First-principles data

formula  space group  case  method  remark  result
ThGeO₄ (thorium germanate)  I4₁/amd  uniaxial strain ε = -1% along [100]  SevenNet-0 (machine-learned potential)  -  energy difference ΔE with respect to the unstrained lattice 1.029 meV per atom; uniaxial normal stress (compression negative) -2.260 GPa
ordered Hf₀.₂₅Zr₀.₇₅O₂  I4̄2m  biaxially strained by -3.6% in the (001) plane  GGA-PBE  -  energy difference ΔE with respect to the unstrained lattice 52.52 meV per atom; mean in-plane stress σ∥ (positive = tensile) -21.29 GPa
InAg₂  Cm  (001)-plane biaxial strain: +2.4%, cell clamped out of plane  MACE-MPA-0 (machine-learned potential)  -  energy difference ΔE with respect to the unstrained lattice 8.646 meV per atom; mean in-plane stress σ∥ (positive = tensile) 2.721 GPa
SnTi₂Ba₃O₉  Cmmm  uniaxial strain ε = +2.4% along [100]  GGA-PBE  -  energy difference ΔE with respect to the unstrained lattice 5.812 meV per atom; uniaxial normal stress (compression negative) 5.703 GPa
TiSnBa₂O₆  Amm2  uniaxial strain ε = +0.5% along [001]  PET-OMAD-S (machine-learned potential)  -  energy difference ΔE with respect to the unstrained lattice 0.204 meV per atom; uniaxial normal stress (compression negative) 0.949 GPa
Al₄CuNi₃  R3̄m  biaxially strained by +2% in the (0001) plane  SevenNet-l3i5 (machine-learned potential)  -  energy difference ΔE with respect to the unstrained lattice 8.391 meV per atom; mean in-plane stress σ∥ (positive = tensile) 5.338 GPa
ordered W₀.₅Mo₀.₅O₃  Pmm2  biaxially strained by -3% in the (001) plane  DFT-LDA  -  energy difference ΔE with respect to the unstrained lattice 36.61 meV per atom; mean in-plane stress σ∥ (positive = tensile) -13.71 GPa
PbCl2-type barium iodide  -  (001)-plane biaxial strain: +4.5%, cell clamped out of plane  MACE-MPA-0 (machine-learned potential)  -  energy difference ΔE with respect to the unstrained lattice 16.94 meV per atom; mean in-plane stress σ∥ (positive = tensile) 1.226 GPa
Zn₃HgS₃Te  Cm  +1.5% [001] uniaxial strain, lateral dimensions fixed  DFT-LDA  doubtful: it includes the strain energy of another functional's geometry  energy difference ΔE with respect to the unstrained lattice 4.609 meV per atom
Cd2B2O5  P-1  +0.5% biaxial strain in the (010) plane  GGA-PBE  -  energy difference ΔE with respect to the unstrained lattice 0.248 meV per atom; mean in-plane stress σ∥ (positive = tensile) 0.729 GPa
C (carbon)  -  isolated sheet, strained +1.2% along both in-plane axes  GGA-PBE  -  energy difference ΔE with respect to the unstrained lattice 9.452 meV per atom; average in-plane stress σ2D (+ tensile, − compressive) 4.664 N/m
Ta6NbC7  Immm  +2% biaxial strain in the (010) plane  r2SCAN meta-GGA  doubtful  energy difference ΔE with respect to the unstrained lattice 22.26 meV per atom
Al₂PtTi  Fm3̄m  uniaxial strain ε = +0.5% along [110]  CHGNet 0.3.0 (machine-learned potential)  -  energy difference ΔE with respect to the unstrained lattice -1.575 meV per atom; uniaxial normal stress (compression negative) -1.509 GPa
B₂NP  R3m  (0001)-plane biaxial strain: -2.4%, cell clamped out of plane  GGA-PBEsol  -  energy difference ΔE with respect to the unstrained lattice 17.91 meV per atom; mean in-plane stress σ∥ (positive = tensile) -13.95 GPa
PdPtSe₂S₂  -  isolated sheet, uniaxial strain εxx = +1%, x ∥ shortest lattice vector  PW91  -  energy difference ΔE with respect to the unstrained lattice 0.852 meV per atom; uniaxial stress as force per unit width (positive for tension) 0.492 N/m
bct tin  I4/mmm  biaxially strained by +2.4% in the (110) plane  DFT-LDA  doubtful  energy difference ΔE with respect to the unstrained lattice 5.745 meV per atom
PbZrO3  Pnma  +1% uniaxial strain along [010]  PET-OMat-S+D3(BJ) (machine-learned potential)  -  energy difference ΔE with respect to the unstrained lattice 0.700 meV per atom; uniaxial normal stress (compression negative) 1.580 GPa
NaCl-type tin antimonide  -  uniaxial strain ε = -1% along [001]  MACE-MPA-0 (machine-learned potential)  -  energy difference ΔE with respect to the unstrained lattice 1.125 meV per atom; uniaxial normal stress (compression negative) -1.253 GPa
Mo₂W₂S₅Se₃  -  isolated sheet, in-plane uniaxial ε = +1.2%, ⊥ shortest lattice translation  PET-MAD-S 1.6+D3(BJ) (machine-learned potential)  -  energy difference ΔE with respect to the unstrained lattice 1.666 meV per atom; uniaxial stress as force per unit width (positive for tension) 1.472 N/m
WS₂ (tungsten disulfide)  -  isolated sheet, strained -1% along both in-plane axes  r2SCAN meta-GGA  -  energy difference ΔE with respect to the unstrained lattice 3.799 meV per atom; average in-plane stress σ2D (+ tensile, − compressive) -2.009 N/m
MoSeTe  P3̄m1  biaxially strained by +1% in the (0001) plane  PET-OMAD-S+D3(BJ) (machine-learned potential)  -  energy difference ΔE with respect to the unstrained lattice 2.399 meV per atom; mean in-plane stress σ∥ (positive = tensile) 1.840 GPa
layered perovskite distrontium ruthenate  I4/mmm  (001)-plane biaxial strain: -2.25%, cell clamped out of plane  MACE-MPA-0 (machine-learned potential)  -  energy difference ΔE with respect to the unstrained lattice 13.77 meV per atom; mean in-plane stress σ∥ (positive = tensile) -7.662 GPa
RuZrSr₂O₆  I4/m  uniaxial strain ε = +2.4% along [001]  MACE-MPA-0 (machine-learned potential)  -  energy difference ΔE with respect to the unstrained lattice 5.217 meV per atom; uniaxial normal stress (compression negative) 5.081 GPa
SnZrS₃Se  P3m1  biaxially strained by -0.75% in the (0001) plane  PET-MAD-S 1.6+D3(BJ) (machine-learned potential)  -  energy difference ΔE with respect to the unstrained lattice 1.317 meV per atom; mean in-plane stress σ∥ (positive = tensile) -1.177 GPa
MnTaB₄  R3m  biaxially strained by -1% in the (0001) plane  MACE-MPA-0 (machine-learned potential)  -  energy difference ΔE with respect to the unstrained lattice 3.176 meV per atom; mean in-plane stress σ∥ (positive = tensile) -5.892 GPa
ZrAgGe  I4/mmm  +1% uniaxial strain along [110]  PET-MAD-S 1.6 (machine-learned potential)  -  energy difference ΔE with respect to the unstrained lattice 1.401 meV per atom; uniaxial normal stress (compression negative) 2.347 GPa
2H β-gallium selenide  -  biaxially strained by +2.4% in the (0001) plane  DFT-LDA  -  energy difference ΔE with respect to the unstrained lattice 9.414 meV per atom; mean in-plane stress σ∥ (positive = tensile) 2.667 GPa
HgCdCe₂O₆  R32  biaxially strained by +3.6% in the (112̄0) plane  CHGNet 0.3.0+D3(BJ) (machine-learned potential)  -  energy difference ΔE with respect to the unstrained lattice 11.41 meV per atom; mean in-plane stress σ∥ (positive = tensile) 3.317 GPa
TiFeO3  R3c  -1% biaxial strain in the (0001) plane  MACE-MPA-0 (machine-learned potential)  -  energy difference ΔE with respect to the unstrained lattice 1.482 meV per atom; mean in-plane stress σ∥ (positive = tensile) -2.100 GPa
CdAuPdPt  P2/m  (001)-plane biaxial strain: +3%, cell clamped out of plane  PET-OMat-S (machine-learned potential)  -  energy difference ΔE with respect to the unstrained lattice 27.54 meV per atom; mean in-plane stress σ∥ (positive = tensile) 7.895 GPa
IrPt2PdSi4  Pm  +2% biaxial strain in the (001) plane, other dimensions held  r2SCAN meta-GGA  doubtful  energy difference ΔE with respect to the unstrained lattice 15.32 meV per atom
GaTlSeTe  C2  +1.12% [100]/[010] shear strain  GGA-PBE  -  energy difference ΔE with respect to the unstrained lattice 0.093 meV per atom; shear stress 0.087 GPa